Calculated properties

Ga3AlP4 (P-43m), interstitial N, an ordered alloy by r²SCAN (remark: this charge state isn't settled) → closest nitrogen–phosphorus distance, charge state +1 1.60 Å